{"compound": "yttrium copper oxide Y3CuO", "space_group": "Cmcm, #63", "system": "(001) surface plane", "method": "r2SCAN meta-GGA", "vacuum work function [eV]": 2.83}
{"compound": "lead dysprosium sulfide Pb3Dy14S24", "space_group": "C2, #5", "method": "HSE06 hybrid DFT", "mean atomic volume [Å³/atom]": 21.6}
{"compound": "silver indium telluride (AgInTe2)", "space_group": "I-42d, #122", "measured": "electronic permittivity = 6.48 (300 K, E perpendicular to [111])", "method": "r2SCAN meta-GGA", "ε_∞ (r2SCAN)": 9.79}
{"compound": "bismuth platinum telluride BiPtTe", "space_group": "Pmn2_1, #31", "measured": "BiPtTe (pyrite type): band gap = 0 eV (a metal, no gap)", "method": "r²SCAN+rVV10", "theoretical band gap [eV]": 0.00}